{"formula": "tetragonal LiMg2NS", "sg": "P4/mmm, no. 123", "xc": "LDA", "volume [Å³/atom]": 13.2}